DFT results

- adlayer of MoCp on Si-terminated hexagonal MoSi2(10-11), in-plane cell area 1.78 nm²: r²SCAN+rVV10//rev-vdW-DF2 (remark: not checked against measurements; may be too high, as it was run without spin) adsorbate formation energy averaged over the layer, 0.6 nm⁻², with chemical potentials set by Mo(s), CH₄(g) and H₂(g) 4.78 eV, adsorbate formation energy averaged over the layer, 1.1 nm⁻², with chemical potentials set by Mo(s), CH₄(g) and H₂(g) 4.83 eV, adsorbate formation energy averaged over the layer, 1.7 nm⁻², with chemical potentials set by Mo(s), CH₄(g) and H₂(g) 4.86 eV
- CHC-covered Mo(111), in-plane cell area 1.2 nm²: RPBE//rev-vdW-DF2 (remark: the surface itself rearranges; at best metastable in rev-vdW-DF2; a forced packing, past saturation) ΔE_f per adsorbate at 14.1 nm^-2 vs. CH₄(g) and H₂(g), mean 3.78 eV
- O-adsorbed δ-Ni₂Si(100) (Ni termination, axis order b < a < c), in-plane cell area 1.05 nm²: r²SCAN+rVV10//rev-vdW-DF2 (remark: not checked against measurements; the surface itself rearranges; at best metastable in rev-vdW-DF2; may include the slab's own magnetism; may be far too high, as forms that rebuild the surface were set aside) average formation energy per adsorbed species at 15.3 per square nanometre, relative to O₂ in the gas phase -2.50 eV
- adlayer of SiH₃ on Si-terminated PtSi(011) (axes b < a < c), in-plane cell area 1.58 nm²: RPBE//rev-vdW-DF2 (remark: not checked against measurements; the surface itself rearranges; a forced packing, past saturation) ΔE_f per adsorbate at 10.8 nm^-2 vs. SiH₄(g) and H₂(g), mean 0.83 eV
- Si-terminated Mo₃Si(110) with an adlayer of SiH, in-plane cell area 1.35 nm²: rev-vdW-DF2 (remark: not checked against measurements) ΔE_f per adsorbate at 0.7 nm^-2 vs. SiH₄(g) and H₂(g), mean -0.68 eV, ΔE_f per adsorbate at 3.0 nm^-2 vs. SiH₄(g) and H₂(g), mean -0.81 eV, ΔE_f per adsorbate at 5.9 nm^-2 vs. SiH₄(g) and H₂(g), mean -0.66 eV, ΔE_f per adsorbate at 8.9 nm^-2 vs. SiH₄(g) and H₂(g), mean -0.49 eV, ΔE_f per adsorbate at 11.8 nm^-2 vs. SiH₄(g) and H₂(g), mean -0.41 eV, ΔE_f per adsorbate at 13.3 nm^-2 vs. SiH₄(g) and H₂(g), mean -0.32 eV
- NiSi(111) slab with Ni/Si termination and an OH adsorbate layer, in-plane cell area 1.16 nm²: RPBE//rev-vdW-DF2 (remark: not checked against measurements; the surface itself rearranges; may be far too high, as forms that rebuild the surface were set aside) ΔE_f per adsorbate at 13.8 nm^-2 vs. H₂O(g) and H₂(g), mean -0.45 eV, ΔE_f per adsorbate at 14.7 nm^-2 vs. H₂O(g) and H₂(g), mean -0.40 eV
- Si-terminated NbSi₂(101̄2) with an adlayer of NH, in-plane cell area 1.53 nm²: optB88-vdW//rev-vdW-DF2 (remark: not checked against measurements; the surface itself rearranges) ΔE_f per adsorbate at 16.3 nm^-2 vs. NH₃(g) and H₂(g), mean -0.48 eV, ΔE_f per adsorbate at 17.6 nm^-2 vs. NH₃(g) and H₂(g), mean -0.34 eV
- O/C54-TiSi₂(111) adlayer system with atomic O on the Si termination, in-plane cell area 1.36 nm²: RPBE//rev-vdW-DF2 (remark: not checked against measurements; the surface itself rearranges; may be far too high, as forms that rebuild the surface were set aside) average formation energy per adsorbed species at 17.6 per square nanometre, relative to O₂ in the gas phase -3.39 eV
- Si adatom layer on the (111) face of copper, in-plane cell area 0.9 nm²: optB88-vdW//rev-vdW-DF2 (remark: lies above a mixture of thinner and denser layers in rev-vdW-DF2) ΔE_f per adsorbate at 4.4 nm^-2 vs. SiH₄(g) and H₂(g), mean -0.04 eV, ΔE_f per adsorbate at 6.7 nm^-2 vs. SiH₄(g) and H₂(g), mean -0.06 eV, ΔE_f per adsorbate at 8.9 nm^-2 vs. SiH₄(g) and H₂(g), mean -0.15 eV, ΔE_f per adsorbate at 11.1 nm^-2 vs. SiH₄(g) and H₂(g), mean -0.21 eV
- adlayer of TiCp on Al-terminated Al3Ti(110), in-plane cell area 1.87 nm²: r²SCAN+rVV10//rev-vdW-DF2 (remark: not checked against measurements; at best metastable in rev-vdW-DF2; a forced packing, past saturation) adsorbate formation energy averaged over the layer, 4.8 nm⁻², with chemical potentials set by Ti(s), CH₄(g) and H₂(g) 5.57 eV
- Si-terminated CoSi₂(111) with an adlayer of OH, in-plane cell area 1.12 nm²: optB88-vdW//rev-vdW-DF2 (remark: not checked against measurements) ΔE_f per adsorbate at 0.9 nm^-2 vs. H₂O(g) and H₂(g), mean -0.76 eV
- adlayer of dmpd on Ru(10-15), 1.69 nm² cell, dmpd: 2,4-dimethylpentadienyl: optB88-vdW//rev-vdW-DF2 (remark: not checked against measurements; a forced packing, past saturation) ΔE_f per adsorbate at 3.0 nm^-2 vs. CH₄(g) and H₂(g), mean 5.01 eV
- Si-terminated TaSi₂(101̄2) with an adlayer of CN, in-plane cell area 1.53 nm²: rev-vdW-DF2 (remark: not checked against measurements; the surface itself rearranges; lies above a mixture of thinner and denser layers in rev-vdW-DF2) mean energy of formation per adspecies at a surface density of 7.9 nm⁻², relative to CH₄(g), NH₃(g) and H₂(g) 2.38 eV
- layer of C adatoms on the Si-terminated (111) surface of NiSi₂, in-plane cell area 1.15 nm²: r²SCAN+rVV10//rev-vdW-DF2 (remark: not checked against measurements) ΔE_f per adsorbate at 0.9 nm^-2 vs. CH₄(g) and H₂(g), mean 3.69 eV
- adlayer of acac on Sc/Si-terminated ScSi(010) (axes c < a < b), 1.16 nm² cell, acac: acetylacetonate: optB88-vdW//rev-vdW-DF2 (remark: not checked against measurements; lies above a mixture of thinner and denser layers in rev-vdW-DF2) mean energy of formation per adspecies at a surface density of 1.7 nm⁻², relative to CH₄(g), H₂O(g) and H₂(g) 1.80 eV
- SiF-covered Ir(211), in-plane cell area 1.09 nm²: optB88-vdW//rev-vdW-DF2 (remark: at best metastable in rev-vdW-DF2; a forced packing, past saturation) mean energy of formation per adspecies at a surface density of 12.8 nm⁻², relative to HF(g), SiH₄(g) and H₂(g) -2.48 eV
- RhAl(110) slab with Al/Rh termination and a CH₃CH(CH₂)CH₃ adsorbate layer, in-plane cell area 1.01 nm²: optB88-vdW//rev-vdW-DF2 (remark: not checked against measurements; lies above a mixture of thinner and denser layers in rev-vdW-DF2) ΔE_f per adsorbate at 2.0 nm^-2 vs. CH₄(g) and H₂(g), mean 2.24 eV
- F adatom layer on the (111) face of rhodium, in-plane cell area 1.01 nm²: r²SCAN+rVV10//rev-vdW-DF2 (remark: at best metastable in rev-vdW-DF2; may be far too high, as forms that rebuild the surface were set aside; the slab's lower magnetic state isn't used) average formation energy per adsorbed species at 19.9 per square nanometre, relative to F₂ in the gas phase -1.73 eV
- adlayer of atomic N on Mo/N-terminated β-Mo2N(001), in-plane cell area 1.08 nm²: rev-vdW-DF2 (remark: not checked against measurements) average formation energy per adsorbed species at 16.7 per square nanometre, relative to N₂ in the gas phase -0.28 eV
- adlayer of CN on Si-terminated IrSi(011) (axes b < a < c), in-plane cell area 1.57 nm²: RPBE//rev-vdW-DF2 (remark: not checked against measurements; the surface itself rearranges; at best metastable in rev-vdW-DF2; may be far too high, as forms that rebuild the surface were set aside) mean energy of formation per adspecies at a surface density of 13.3 nm⁻², relative to CH₄(g), NH₃(g) and H₂(g) 3.93 eV
- H adatom layer on the (111) face of platinum, in-plane cell area 1.29 nm²: r²SCAN+rVV10//rev-vdW-DF2 average formation energy per adsorbed species at 14.8 per square nanometre, relative to H₂ in the gas phase -0.50 eV, average formation energy per adsorbed species at 17.1 per square nanometre, relative to H₂ in the gas phase -0.42 eV, average formation energy per adsorbed species at 21.8 per square nanometre, relative to H₂ in the gas phase -0.35 eV, average formation energy per adsorbed species at 23.3 per square nanometre, relative to H₂ in the gas phase -0.30 eV
- an adlayer of CHC on Si-terminated MnP-type RhSi(011) (axes b < a < c), 1.58 nm² cell: rev-vdW-DF2 (remark: not checked against measurements) ΔE_f per adsorbate at 0.6 nm^-2 vs. CH₄(g) and H₂(g), mean 3.32 eV, ΔE_f per adsorbate at 2.5 nm^-2 vs. CH₄(g) and H₂(g), mean 3.30 eV, ΔE_f per adsorbate at 3.2 nm^-2 vs. CH₄(g) and H₂(g), mean 3.46 eV, ΔE_f per adsorbate at 8.8 nm^-2 vs. CH₄(g) and H₂(g), mean 3.90 eV, ΔE_f per adsorbate at 10.1 nm^-2 vs. CH₄(g) and H₂(g), mean 3.95 eV
- Co(0001) bearing a layer of Co adatoms, in-plane cell area 0.85 nm²: rev-vdW-DF2 (remark: not checked against measurements; lies above a mixture of thinner and denser layers in rev-vdW-DF2) adsorbate formation energy averaged over the layer, 4.7 nm⁻², taking Co(s) as the zero of energy for Co 0.74 eV, adsorbate formation energy averaged over the layer, 7.1 nm⁻², taking Co(s) as the zero of energy for Co 0.60 eV, adsorbate formation energy averaged over the layer, 9.4 nm⁻², taking Co(s) as the zero of energy for Co 0.47 eV, adsorbate formation energy averaged over the layer, 11.8 nm⁻², taking Co(s) as the zero of energy for Co 0.40 eV, adsorbate formation energy averaged over the layer, 14.1 nm⁻², taking Co(s) as the zero of energy for Co 0.27 eV, adsorbate formation energy averaged over the layer, 16.5 nm⁻², taking Co(s) as the zero of energy for Co 0.17 eV
- H adatom layer on the (111) face of nickel, in-plane cell area 0.85 nm²: rev-vdW-DF2 (remark: not checked against measurements) average formation energy per adsorbed species at 16.5 per square nanometre, relative to H₂ in the gas phase -0.54 eV, average formation energy per adsorbed species at 18.9 per square nanometre, relative to H₂ in the gas phase -0.53 eV, average formation energy per adsorbed species at 23.6 per square nanometre, relative to H₂ in the gas phase -0.40 eV
- OH adlayer on the Si-terminated TiSi(210) surface (b < c < a), in-plane cell area 0.97 nm²: r²SCAN+rVV10//rev-vdW-DF2 (remark: not checked against measurements; the surface itself rearranges; lies above a mixture of thinner and denser layers in rev-vdW-DF2) ΔE_f per adsorbate at 14.4 nm^-2 vs. H₂O(g) and H₂(g), mean -0.93 eV
- atomic C adlayer on Al/Ni-terminated NiAl(110), in-plane cell area 0.94 nm²: RPBE//rev-vdW-DF2 (remark: not checked against measurements; the surface itself rearranges; lies above a mixture of thinner and denser layers in rev-vdW-DF2) ΔE_f per adsorbate at 5.3 nm^-2 vs. CH₄(g) and H₂(g), mean 3.03 eV
- atomic C adlayer on Al/Co-terminated CoAl(110), in-plane cell area 0.91 nm²: RPBE//rev-vdW-DF2 (remark: not checked against measurements) ΔE_f per adsorbate at 1.1 nm^-2 vs. CH₄(g) and H₂(g), mean 1.95 eV, ΔE_f per adsorbate at 4.4 nm^-2 vs. CH₄(g) and H₂(g), mean 2.03 eV, ΔE_f per adsorbate at 5.5 nm^-2 vs. CH₄(g) and H₂(g), mean 2.29 eV, ΔE_f per adsorbate at 6.6 nm^-2 vs. CH₄(g) and H₂(g), mean 2.45 eV
- Si-terminated Mo₅Si₃(110) with an adlayer of CH₃C, in-plane cell area 1.01 nm²: RPBE//rev-vdW-DF2 (remark: not checked against measurements) ΔE_f per adsorbate at 1.0 nm^-2 vs. CH₄(g) and H₂(g), mean 2.04 eV, ΔE_f per adsorbate at 3.0 nm^-2 vs. CH₄(g) and H₂(g), mean 2.03 eV, ΔE_f per adsorbate at 4.0 nm^-2 vs. CH₄(g) and H₂(g), mean 2.07 eV, ΔE_f per adsorbate at 6.0 nm^-2 vs. CH₄(g) and H₂(g), mean 2.24 eV, ΔE_f per adsorbate at 7.0 nm^-2 vs. CH₄(g) and H₂(g), mean 2.39 eV, ΔE_f per adsorbate at 8.0 nm^-2 vs. CH₄(g) and H₂(g), mean 2.54 eV
- an adlayer of CN on Al/Ir-terminated IrAl(110), 1.02 nm² cell: r²SCAN+rVV10//rev-vdW-DF2 (remark: not checked against measurements) mean energy of formation per adspecies at a surface density of 1.0 nm⁻², relative to CH₄(g), NH₃(g) and H₂(g) 2.39 eV, mean energy of formation per adspecies at a surface density of 2.0 nm⁻², relative to CH₄(g), NH₃(g) and H₂(g) 2.31 eV, mean energy of formation per adspecies at a surface density of 2.9 nm⁻², relative to CH₄(g), NH₃(g) and H₂(g) 2.28 eV, mean energy of formation per adspecies at a surface density of 3.9 nm⁻², relative to CH₄(g), NH₃(g) and H₂(g) 2.30 eV, mean energy of formation per adspecies at a surface density of 5.9 nm⁻², relative to CH₄(g), NH₃(g) and H₂(g) 2.40 eV, mean energy of formation per adspecies at a surface density of 6.8 nm⁻², relative to CH₄(g), NH₃(g) and H₂(g) 2.48 eV
- TiN(100) slab with N/Ti termination and a CH₃CH(CH₃)O adsorbate layer, in-plane cell area 1.07 nm²: optB88-vdW//rev-vdW-DF2 (remark: not checked against measurements; a forced packing, past saturation) mean energy of formation per adspecies at a surface density of 7.5 nm⁻², relative to CH₄(g), H₂O(g) and H₂(g) 1.81 eV
- atomic I adlayer on Hf/N-terminated HfN(100), in-plane cell area 1.03 nm²: RPBE//rev-vdW-DF2 (remark: not checked against measurements; the program warned about an electronic state) average formation energy per adsorbed species at 7.8 per square nanometre, relative to I2 in the gas phase -1.44 eV
- N(CH₃)₂(ads) on tetragonal WSi₂(112), Si termination, in-plane cell area 1.24 nm²: r²SCAN+rVV10//rev-vdW-DF2 (remark: not checked against measurements) mean energy of formation per adspecies at a surface density of 0.8 nm⁻², relative to CH₄(g), NH₃(g) and H₂(g) 0.71 eV, mean energy of formation per adspecies at a surface density of 1.6 nm⁻², relative to CH₄(g), NH₃(g) and H₂(g) 0.70 eV, mean energy of formation per adspecies at a surface density of 2.4 nm⁻², relative to CH₄(g), NH₃(g) and H₂(g) 0.75 eV, mean energy of formation per adspecies at a surface density of 3.2 nm⁻², relative to CH₄(g), NH₃(g) and H₂(g) 0.78 eV, mean energy of formation per adspecies at a surface density of 4.0 nm⁻², relative to CH₄(g), NH₃(g) and H₂(g) 0.84 eV, mean energy of formation per adspecies at a surface density of 4.8 nm⁻², relative to CH₄(g), NH₃(g) and H₂(g) 0.91 eV